Simulation summary

LaRu₃Pb₂ (space group #191), at 6 GPa; SevenNet-l3i5 (machine-learned potential); cell volume per atom: 21 Å³/atom